| formula | space group | case | measured | functional | remark | result |
|---|---|---|---|---|---|---|
| titanium oxide TiO2 | P3221 | - | TiO2 (rutile, P42/mnm): electronic permittivity 7.33 (low temperature) | DFT (PBEsol) | - | lowest Γ-point phonon frequency excluding acoustic modes (imaginary reported as negative) 20.82 cm-1; direction-averaged optical dielectric constant 3.664 |
| Mg2SnGeO6 | R3 | uniaxial strain ∥ [1-100]: +1.6%, transverse dimensions constant | - | vdW-DF-C09 | doubtful | reciprocal of the direction-averaged inverse hole effective mass 1.944 m_0 |
| Hg5Zn3S7Se | P3m1 | -0.5% biaxial strain in the (11-20) plane | - | Stillinger-Weber (force field) | - | total energy per atom referenced to zero strain 0.424 meV per atom; average in-plane stress (tensile positive) -0.592 GPa |
| scheelite SrWO4 | - | P = 6 GPa | - | HSE06 hybrid DFT | - | theoretical E_gap 5.84 eV |
| Zn2SSe | P-4m2 | - | - | DFT (PBEsol) | - | mean atomic volume 20.8 Å³/atom |
| tantalum titanium vanadium carbide Ta2TiVC4 | Pmmm | (010) in-plane biaxial strain of -0.8% | - | DFT (PBEsol) | - | mean atomic volume 10.1 Å³/atom |
| PbSnTe2 | R-3m | - | - | DFT (PBE) | - | isotropic shear modulus μ (Hill approximation) 25.92 GPa; VRH Young's modulus 63.81 GPa; elastic stiffness constant C11 72.54 GPa; elastic stiffness constant C12 16.64 GPa; elastic stiffness constant C13 29.26 GPa |
| cesium copper niobium selenide Cs2CuNbSe4 | Fddd | P = 0.5 GPa | - | HSEsol | - | theoretical E_gap 2.52 eV |